DFT results

According to HISS, Cu3Al in P63/mmc has a DOS near EF (about ±0.4 eV) of 0.230 states/eV per atom.
According to r²SCAN, Ir5Al6(001) in Immm, orthorhombic (d_slab = 12.7 Å) has a DOS near EF (about ±0.2 eV) of 0.280 states/eV per atom.
According to HSEsol, Ir5Rh4(001) in I4/mmm, tetragonal (d_slab = 7.6 Å) (remark: doubtful: it includes the strain energy of another functional's geometry) has a specific surface energy of 3.5 J/m2.
At the HSE06 level, the (001) surface of TaPt2 in Cmcm (7.1 Å film) shows a theoretical band gap of 0.0 eV.
According to r²SCAN+rVV10, MgRuNiAl(110) in F-43m, cubic (d_slab = 12.6 Å) has a specific surface energy of 2.2 J/m2.
According to r²SCAN, Y2RhSn(100) in P21/m, monoclinic (d_slab = 5.8 Å) has an avg. NN distance rNN of 2.783 Å, a z_max − z_min of the slab's atomic positions of 4.378 Å and a shortest interatomic distance of 2.740 Å.
At the r²SCAN level, Al5P3As2(100) in C2, monoclinic (d_slab = 4.4 Å) shows a vacuum work function of 4.8 eV.
According to r²SCAN+D3(BJ), copper at the zinc position (Cu(Zn)) (site 1 of 3) in Mg2Zn5O7 in Imm2, orthorhombic (on 1 of 10 sublattice sites) has a M_tot per cell of 1 μ_B and a maximum atom-resolved spin moment of 0.657 μ_B.
According to r²SCAN, MnCoPtNi6 in Cm, monoclinic has a DOS near EF (about ±0.4 eV) of 0.929 states/eV per atom, a degree of spin polarisation around EF of -65.87 % and a maximum atom-resolved spin moment of 3.610 μ_B.
According to PBEsol, the (100) surface of ZrNi2In5 in I4/mmm (6.5 Å film) has a DOS near EF (about ±0.2 eV) of 0.592 states/eV per atom.
At the WC level, Hf3Mn2Fe(110) in P4/mmm, tetragonal (d_slab = 8.8 Å) shows a DOS near EF (about ±0.2 eV) of 1.014 states/eV per atom, a degree of spin polarisation around EF of -57.50 % and a maximum atom-resolved spin moment of 2.641 μ_B.
At the r²SCAN level, zinc at the thallium position (Zn(Tl)) in CsTlTe in P3m1, trigonal (on 1 of 9 sublattice sites) (remark: doubtful) shows a M_tot per cell of 0.499 μ_B and a maximum atom-resolved spin moment of 0.044 μ_B.
According to HSE06, the (010) surface of Ti2Ru in Cmcm (6.6 Å film) has a vacuum work function of 4.2 eV.
At the PBEsol level, GaAlSe3 in Cc, monoclinic shows a CBM effective mass of 0.16 m0.
At the r²SCAN+SOC level, SrMgAuAg(11-20) in R3m, rhombohedral (d_slab = 14.0 Å) shows a vacuum work function of 3.5 eV.
At the HISS level, YBiO4(001) in P2/c, monoclinic (d_slab = 8.2 Å) (remark: doubtful: it includes the strain energy of another functional's geometry) shows a specific surface energy of 1.1 J/m2.
At the HSE06 level, a neutral magnesium antisite on the tin site (Mg(Sn)) in Mg2YSnN in P4/mmm, tetragonal (30-atom cell, chemical potentials of the pure elements) (remark: doubtful: it includes the strain energy of another functional's geometry) shows a formation enthalpy of 2.4 eV.
At the r²SCAN level, Ru2RhCo3 in P3m1, trigonal shows a shear sound speed (polycrystalline) of 3.238 km/s and a Debye temperature (elastic) of 465.9 K.
At the SCAN level, CsKS in Pnma, orthorhombic shows a CBM effective mass of 0.31 m0.
According to HISS, Ge5Si3C2(010) in Imm2, orthorhombic (d_slab = 3.6 Å) (remark: doubtful) has a DOS near EF (about ±0.2 eV) of 0.201 states/eV per atom.
According to TM, Hf4ZrFe5 in P4/mmm, tetragonal (remark: doubtful: it includes the strain energy of another functional's geometry) has a formation energy of -0.3 eV per atom.
According to HSE06, beta-TiCu4(100) (d_slab = 8.9 Å) has a DOS near EF (about ±0.4 eV) of 0.386 states/eV per atom.
At the PET-OMat-S (machine-learned potential) level, yttrium at the molybdenum position (Y(Mo)) in 2H-MoTe2 in P63/mmc, hexagonal (on 1 of 8 sublattice sites) (remark: doubtful: it includes the strain energy of another functional's geometry) shows a substitutional energy of -0.4 eV.
According to PBEsol, RbTlZn2Sb2(11-20) in P-3m1, trigonal (d_slab = 4.5 Å) has a specific surface energy of 0.4 J/m2.